Relaxed structures from a DFT study of Cu on Al's site at the Al core of the 90° Shockley partial in AlAs (F-43m)

They can include metastable forms and reference structures, such as a clean host or a free molecule. Learned potentials proposed many of the starting structures, and made any amorphous part.

The host after the guest has left (288 Al and 288 As atoms), relaxed in r2SCAN:
576
Lattice="19.6482 -19.728 0.0167 22.0094 19.728 -0.0284 0 0 16.0645" pbc="T T T"
As 20.423 -16.853 0.034
Al 22.722 -16.018 0.047
As 15.678 -13.563 0.021
As 22.623 -13.556 0.023
Al 18.005 -12.738 0.022
Al 24.909 -12.687 0.013
As 10.992 -10.261 0.032
As 17.98 -10.275 0.008
Al 20.302 -9.452 0.005
Al 29.54 -6.217 0.013
Al 8.699 -5.988 0.037
As 36.281 -3.802 -0.006
As 29.607 -3.747 0.009
Al 3.831 -2.849 0.035
Al 1.091 0.419 0.04
As 35.467 2.831 0.018
Al 37.795 3.704 0
As 30.648 6.125 0.042
As 23.637 6.187 -0.009
Al 25.97 7.016 0.002
Al 32.987 6.978 0.012
As 19.054 9.426 -0.003
As 26.025 9.488 0.003
Al 14.457 10.21 0.017
Al 21.357 10.272 -0.007
Al 28.358 10.34 0.018
As 21.327 12.735 -0.006
As 28.374 12.825 0.008
Al 16.723 13.477 -0.006
Al 23.638 13.571 -0.003
As 23.525 16.03 -0.007
Al 18.888 16.826 -0.015
As 8.724 -3.474 0.06
As 3.423 -0.409 0.115
As 7.553 2.989 0.054
Al 30.629 3.642 0.1
As 14.433 12.658 0.067
Al 31.923 -3.022 0.227
Al 8.051 0.593 0.483
As 32.475 -0.613 0.746
Al 10.468 0.574 1.509
As 34.776 -0.62 1.759
As 12.319 -3.651 1.93
As 28.85 -0.47 1.934
As 15.065 -0.415 1.917
Al 24.367 0.434 1.919
As 10.91 2.972 1.941
Al 13.2 3.724 1.946
As 16.967 -16.849 2.03
Al 19.281 -16.017 2.042
As 19.169 -13.56 2.029
As 26.035 -13.476 2.027
Al 14.479 -12.768 2.03
Al 21.48 -12.735 2.031
As 14.48 -10.289 2.021
As 21.45 -10.276 2.013
As 28.33 -10.26 1.995
Al 16.817 -9.456 2.017
Al 30.65 -9.526 1.999
Al 9.829 -9.386 2.04
Al 23.755 -9.443 2.013
As 30.645 -7.091 2.006
As 16.867 -6.987 2.008
As 23.791 -6.986 1.999
As 9.854 -6.891 2.038
Al 19.202 -6.166 2.001
Al 26.1 -6.18 1.997
Al 12.22 -6.11 1.975
As 5.055 -3.657 2.04
As 19.341 -3.703 1.993
As 26.201 -3.717 1.987
Al 35.153 -3.053 2.019
Al 14.708 -2.855 1.967
Al 21.676 -2.862 1.984
Al 28.507 -2.931 2.008
As 22.017 -0.41 1.964
Al 17.408 0.398 1.953
Al 39.316 0.427 1.989
As 17.718 2.85 1.969
As 4.187 2.881 2.049
As 24.685 2.884 1.977
Al 34.193 3.588 2.028
Al 20.032 3.693 1.977
Al 27.052 3.691 1.995
Al 6.432 3.815 2.034
As 34.145 6.084 2.011
As 13.275 6.174 1.975
As 20.158 6.153 1.991
As 27.137 6.161 2.005
Al 8.694 7.029 1.965
Al 15.578 6.956 1.99
Al 22.471 6.998 1.996
As 15.604 9.405 2.017
As 22.52 9.46 2.002
As 29.516 9.463 2.026
Al 17.899 10.236 2.005
Al 24.84 10.297 2.007
As 17.868 12.693 2.012
As 24.822 12.76 2.006
Al 20.158 13.54 2.003
Al 27.145 13.611 2.01
As 20.04 16.001 1.994
Al 22.329 16.848 1.998
As 21.983 19.303 2.017
Al 32.936 -6.315 2.116
Al 7.378 -2.741 2.084
Al 4.521 0.426 2.15
Al 29.482 6.976 2.051
As 31.759 2.787 2.155
As 32.894 -3.877 2.261
As 6.827 -0.352 2.366
Al 31.079 0.416 2.475
As 11.593 -0.368 3.615
Al 11.16 -2.762 3.931
As 38.112 -0.429 3.941
Al 13.922 0.403 3.921
Al 27.701 0.421 3.889
Al 35.736 0.414 3.899
As 14.289 2.853 3.947
As 15.675 -13.573 4.034
As 22.616 -13.562 4.046
Al 18.003 -12.746 4.035
As 10.991 -10.27 4.041
As 17.983 -10.285 4.021
As 24.876 -10.271 4.027
Al 20.304 -9.459 4.021
Al 27.183 -9.486 4.009
Al 13.325 -9.42 4.026
As 20.351 -6.998 4.005
As 27.187 -7.046 4.007
As 13.358 -6.939 4.011
Al 29.504 -6.34 4.014
Al 22.664 -6.162 4.005
Al 15.711 -6.132 4.012
Al 8.681 -6.003 4.05
As 29.497 -3.919 3.998
As 36.285 -3.781 4.049
As 15.821 -3.664 4.013
As 22.794 -3.702 3.99
Al 3.799 -2.866 4.043
Al 18.191 -2.864 3.996
Al 25.109 -2.875 3.99
As 18.496 -0.412 3.994
As 25.4 -0.418 3.958
Al 20.862 0.42 3.976
As 28.206 2.846 4.025
As 21.18 2.871 3.98
As 35.444 2.856 4.018
As 7.524 3.031 4.043
Al 16.592 3.673 3.978
Al 23.515 3.711 3.984
Al 37.79 3.694 4.003
Al 9.818 3.814 3.969
As 16.703 6.132 3.999
As 23.635 6.174 3.998
As 9.833 6.252 3.97
Al 12.145 6.993 3.983
Al 19.007 6.962 3.999
Al 25.967 7.005 4.01
Al 32.987 6.966 4.025
As 12.148 9.435 4
As 19.048 9.42 4.009
As 26.019 9.477 4.013
Al 14.461 10.193 4.033
Al 21.35 10.264 4.01
Al 28.351 10.327 4.028
As 21.317 12.724 4.01
As 28.359 12.811 4.018
Al 16.722 13.488 4.028
Al 23.625 13.557 4.011
As 23.502 16.013 4.006
Al 18.882 16.844 3.994
As 20.418 -16.853 4.057
Al 22.716 -16.018 4.071
Al 24.907 -12.718 4.051
As 8.695 -3.49 4.067
As 3.371 -0.427 4.12
Al 1.073 0.419 4.06
As 30.642 6.116 4.083
As 14.449 12.631 4.082
Al 30.615 3.634 4.15
Al 31.708 -3.046 4.264
Al 7.929 0.622 4.379
As 31.192 -0.625 4.798
Al 10.279 0.594 5.426
As 28.879 -0.616 5.77
As 34.81 -0.484 5.941
As 10.943 2.929 5.938
As 16.946 -16.86 6.046
As 19.159 -13.571 6.049
Al 14.513 -12.733 6.043
As 14.498 -10.267 6.028
As 21.443 -10.286 6.034
As 28.332 -10.266 6.018
Al 23.747 -9.453 6.033
Al 30.648 -9.514 6.03
Al 9.828 -9.399 6.05
Al 16.831 -9.448 6.026
As 30.644 -7.071 6.042
As 16.88 -6.986 6.005
As 23.778 -6.999 6.018
Al 19.212 -6.164 6.008
Al 26.087 -6.209 6.016
Al 12.19 -6.062 6.018
As 26.164 -3.757 6.007
As 5.004 -3.699 6.047
As 19.351 -3.705 5.99
As 12.24 -3.571 6.011
Al 28.472 -3.038 5.995
Al 35.13 -2.951 6.041
Al 21.682 -2.863 5.996
Al 14.652 -2.8 6.024
As 22.01 -0.412 5.973
Al 17.316 0.411 6.002
Al 24.335 0.445 5.974
Al 39.284 0.413 5.972
As 17.723 2.855 5.985
As 24.664 2.892 5.999
Al 13.23 3.72 5.965
Al 20.039 3.689 5.989
Al 27.019 3.71 6.009
As 13.275 6.172 5.984
As 20.16 6.152 6.005
As 27.124 6.173 6.024
As 34.191 6.162 6.033
Al 8.699 7.018 5.992
Al 15.58 6.96 6.012
Al 22.473 6.988 6.007
As 15.605 9.409 6.04
As 22.514 9.45 6.016
As 29.508 9.468 6.042
Al 17.904 10.23 6.019
Al 24.832 10.279 6.021
As 17.878 12.681 6.025
As 24.801 12.739 6.02
Al 20.16 13.548 6.017
Al 27.12 13.575 6.022
As 20.04 16.011 6.006
Al 22.331 16.854 6.016
As 21.978 19.309 6.037
Al 19.267 -16.029 6.062
As 26.049 -13.516 6.066
Al 21.472 -12.746 6.054
As 9.841 -6.908 6.05
Al 32.946 -6.307 6.102
Al 7.314 -2.803 6.072
As 14.909 -0.345 6.06
Al 4.443 0.415 6.141
As 4.198 2.877 6.066
Al 34.269 3.697 6.06
Al 6.468 3.761 6.082
Al 29.468 6.991 6.067
As 32.912 -3.864 6.193
As 6.707 -0.418 6.247
As 31.936 2.834 6.175
Al 32.593 0.454 6.492
As 10.194 -0.418 7.71
Al 10.841 -2.792 7.941
As 18.564 -0.426 7.946
As 25.556 -0.409 7.921
Al 27.939 0.428 7.9
Al 35.959 0.396 7.908
As 17.983 -10.281 8.036
As 24.895 -10.252 8.042
Al 20.303 -9.454 8.038
Al 27.203 -9.45 8.025
Al 13.327 -9.432 8.032
As 13.373 -6.958 7.999
As 20.351 -6.992 8.019
As 27.229 -6.995 8.027
Al 15.724 -6.153 8.008
Al 22.665 -6.154 8.022
Al 29.541 -6.221 8.045
As 29.607 -3.75 8.041
As 36.283 -3.802 8.029
As 15.858 -3.696 7.98
As 22.804 -3.69 8.005
Al 18.215 -2.871 7.995
Al 25.122 -2.857 8.006
As 38.261 -0.439 8.015
Al 20.885 0.425 7.966
As 21.184 2.877 8
As 28.235 2.868 7.996
As 14.392 3.014 7.986
Al 23.513 3.718 8.008
Al 37.794 3.699 8.038
Al 9.87 3.767 7.962
Al 16.675 3.754 7.999
As 9.843 6.212 7.986
As 16.748 6.195 8.02
As 23.628 6.176 8.021
Al 12.15 6.978 7.998
Al 19.043 7.001 8.018
Al 25.959 6.995 8.034
Al 32.985 6.977 8.044
As 12.152 9.418 8.012
As 19.066 9.452 8.03
As 25.999 9.457 8.035
Al 14.456 10.209 8.05
Al 21.367 10.284 8.026
As 21.328 12.744 8.028
As 28.302 12.75 8.039
Al 16.724 13.477 8.028
Al 23.636 13.572 8.031
As 23.519 16.03 8.027
Al 18.891 16.825 8.023
As 20.427 -16.857 8.072
Al 22.728 -16.025 8.087
As 15.678 -13.57 8.054
As 22.626 -13.563 8.063
Al 18.005 -12.743 8.056
Al 24.917 -12.705 8.063
As 10.988 -10.262 8.063
Al 8.614 -6.122 8.066
As 8.521 -3.668 8.081
Al 3.821 -2.855 8.072
Al 1.099 0.415 8.101
As 35.464 2.83 8.054
As 7.618 2.876 8.058
Al 30.628 3.641 8.131
As 30.646 6.123 8.074
Al 28.326 10.286 8.051
As 14.433 12.657 8.1
As 3.436 -0.412 8.195
Al 7.922 0.402 8.188
Al 13.957 0.612 8.197
Al 31.923 -3.025 8.26
As 32.47 -0.614 8.779
Al 11.658 0.615 9.363
As 34.769 -0.622 9.795
As 12.277 -3.585 9.877
Al 24.38 0.436 9.937
As 14.481 -10.295 10.039
As 21.451 -10.277 10.046
As 28.332 -10.274 10.026
Al 16.818 -9.463 10.04
Al 30.649 -9.529 10.033
Al 23.754 -9.44 10.044
As 30.644 -7.093 10.039
As 16.873 -6.997 10.018
As 23.79 -6.982 10.03
Al 19.205 -6.167 10.023
Al 26.098 -6.176 10.028
Al 12.204 -6.069 9.979
As 19.353 -3.705 10.002
As 26.198 -3.713 10.018
Al 21.684 -2.856 10.006
Al 28.505 -2.93 10.039
Al 14.718 -2.827 9.972
As 28.843 -0.468 9.964
As 15.29 -0.43 9.976
As 22.037 -0.406 9.963
Al 17.559 0.406 9.997
Al 39.334 0.429 10.038
As 10.962 2.933 9.957
As 17.76 2.867 10.007
As 24.689 2.887 10.007
Al 20.062 3.706 10.016
Al 27.054 3.691 10.027
Al 13.228 3.79 9.982
As 34.142 6.085 10.044
As 13.292 6.226 10.021
As 20.175 6.165 10.025
As 27.137 6.16 10.039
Al 8.704 7.013 9.992
Al 15.599 6.983 10.03
Al 22.483 7.006 10.031
As 22.525 9.468 10.036
Al 17.909 10.251 10.041
Al 24.842 10.3 10.043
As 17.875 12.706 10.047
As 24.821 12.764 10.042
Al 20.166 13.549 10.04
As 20.052 16.009 10.032
Al 22.343 16.854 10.041
As 16.975 -16.849 10.066
Al 19.29 -16.02 10.079
As 19.171 -13.563 10.064
As 26.063 -13.541 10.053
Al 14.477 -12.772 10.058
Al 21.482 -12.738 10.066
Al 9.831 -9.392 10.077
As 9.85 -6.9 10.069
Al 32.936 -6.316 10.15
As 5.049 -3.657 10.084
Al 35.152 -3.054 10.053
Al 7.378 -2.777 10.134
As 4.229 2.866 10.074
Al 34.189 3.589 10.062
Al 6.5 3.731 10.058
Al 29.483 6.973 10.086
As 15.614 9.428 10.054
As 29.516 9.458 10.061
Al 27.144 13.607 10.052
As 22.011 19.308 10.083
Al 4.678 0.424 10.172
As 31.756 2.787 10.188
As 32.893 -3.879 10.295
As 7.071 -0.333 10.363
Al 31.072 0.416 10.506
As 11.829 -0.382 11.658
Al 11.234 -2.758 11.946
Al 14.133 0.377 11.949
Al 27.696 0.423 11.922
Al 35.734 0.416 11.93
As 24.88 -10.279 12.047
Al 20.302 -9.455 12.05
Al 27.183 -9.485 12.034
Al 13.327 -9.426 12.039
As 20.347 -6.993 12.034
As 27.185 -7.045 12.036
As 13.367 -6.95 11.996
Al 29.502 -6.339 12.046
Al 15.723 -6.156 12.022
Al 22.66 -6.155 12.034
As 29.494 -3.918 12.031
As 15.857 -3.698 11.989
As 22.791 -3.695 12.021
Al 18.223 -2.869 12.007
Al 25.106 -2.869 12.022
As 18.645 -0.43 12.014
As 25.394 -0.412 11.991
As 38.11 -0.428 11.973
Al 20.96 0.424 12.007
As 14.313 2.857 11.975
As 21.207 2.881 12.021
As 35.445 2.858 12.049
Al 16.61 3.681 12.006
Al 23.533 3.721 12.021
Al 37.791 3.696 12.034
Al 9.85 3.79 11.985
As 16.72 6.141 12.033
As 9.848 6.235 11.991
As 23.647 6.185 12.035
Al 12.149 7.008 12.025
Al 19.022 6.972 12.032
Al 25.976 7.016 12.044
As 12.148 9.447 12.04
As 19.059 9.43 12.043
As 26.028 9.489 12.048
Al 21.361 10.276 12.045
As 21.332 12.738 12.047
As 23.532 16.033 12.049
Al 18.885 16.847 12.028
As 20.445 -16.854 12.086
Al 22.747 -16.028 12.098
As 15.674 -13.572 12.064
As 22.627 -13.569 12.073
Al 18.002 -12.744 12.066
Al 24.92 -12.73 12.059
As 10.991 -10.269 12.079
As 17.981 -10.282 12.05
Al 8.704 -5.985 12.085
As 36.287 -3.778 12.083
As 8.745 -3.468 12.108
Al 3.837 -2.852 12.098
Al 1.175 0.425 12.095
As 28.205 2.847 12.059
As 7.576 2.968 12.099
As 30.642 6.118 12.119
Al 32.986 6.968 12.06
Al 14.463 10.199 12.07
Al 28.36 10.341 12.061
As 14.451 12.636 12.117
As 28.378 12.829 12.055
Al 16.725 13.492 12.063
Al 23.642 13.574 12.051
As 3.523 -0.399 12.168
Al 30.614 3.635 12.184
Al 31.704 -3.045 12.296
Al 8.143 0.584 12.505
As 31.186 -0.624 12.83
Al 10.557 0.591 13.501
As 28.872 -0.615 13.803
As 28.334 -10.26 14.042
As 16.878 -6.987 14.036
As 23.774 -6.997 14.045
Al 19.21 -6.164 14.041
Al 26.084 -6.208 14.046
Al 12.23 -6.115 14.022
As 26.159 -3.755 14.04
As 12.345 -3.657 13.976
As 19.352 -3.705 14.024
Al 28.468 -3.037 14.028
Al 14.737 -2.863 14.009
Al 21.685 -2.86 14.033
As 34.804 -0.483 13.969
As 15.183 -0.434 13.989
As 22.032 -0.41 14.038
Al 17.497 0.403 14.004
Al 24.35 0.448 14.023
Al 39.3 0.419 13.987
As 17.738 2.858 14.017
As 24.672 2.897 14.039
As 10.933 2.984 13.993
Al 13.226 3.724 13.984
Al 20.052 3.7 14.026
Al 27.025 3.717 14.045
As 13.285 6.174 14.019
As 20.169 6.16 14.04
Al 8.704 7.024 14.006
Al 15.585 6.961 14.042
Al 22.482 7.001 14.043
As 20.047 16.014 14.038
Al 22.339 16.858 14.049
As 22.001 19.314 14.036
As 16.953 -16.855 14.073
Al 19.276 -16.026 14.085
As 19.161 -13.567 14.077
As 26.052 -13.499 14.08
Al 14.513 -12.73 14.072
Al 21.475 -12.743 14.077
As 14.496 -10.263 14.053
As 21.442 -10.283 14.061
Al 23.746 -9.451 14.053
Al 30.647 -9.505 14.066
Al 9.833 -9.384 14.089
Al 16.83 -9.448 14.057
As 30.643 -7.065 14.076
As 9.862 -6.887 14.087
Al 32.945 -6.304 14.136
As 5.081 -3.648 14.095
Al 35.128 -2.949 14.071
Al 7.41 -2.728 14.14
As 4.215 2.876 14.101
Al 34.269 3.698 14.091
Al 6.469 3.784 14.096
As 27.13 6.182 14.059
As 34.192 6.162 14.066
Al 29.472 7.001 14.103
As 15.61 9.409 14.074
As 22.529 9.464 14.051
As 29.515 9.483 14.076
Al 17.907 10.23 14.052
Al 24.849 10.302 14.057
As 17.882 12.683 14.058
As 24.834 12.767 14.057
Al 20.164 13.551 14.051
Al 27.16 13.619 14.063
As 32.91 -3.862 14.225
Al 4.611 0.427 14.221
As 31.936 2.835 14.208
As 6.942 -0.327 14.449
Al 32.589 0.455 14.522
As 11.641 -0.349 15.629
Al 13.974 0.403 15.925
Al 27.939 0.427 15.939
Al 35.959 0.397 15.929
As 13.382 -6.973 16.039
Al 15.73 -6.162 16.049
As 15.868 -3.705 16.032
As 22.798 -3.692 16.045
Al 18.222 -2.879 16.036
Al 25.119 -2.859 16.042
Al 11.194 -2.75 15.969
As 18.569 -0.432 16.033
As 25.557 -0.411 15.971
As 38.261 -0.438 16.025
Al 20.889 0.424 16.031
As 14.29 2.857 16
As 21.185 2.878 16.038
As 28.237 2.868 16.031
Al 16.596 3.669 16.023
Al 23.516 3.726 16.044
Al 9.821 3.822 16.015
As 16.71 6.129 16.047
As 9.838 6.256 16.014
Al 12.153 6.981 16.028
Al 19.013 6.966 16.048
As 12.156 9.421 16.045
As 24.891 -10.238 16.064
Al 13.334 -9.44 16.068
Al 27.203 -9.448 16.053
As 20.346 -6.988 16.056
As 27.229 -6.993 16.056
Al 22.663 -6.157 16.056
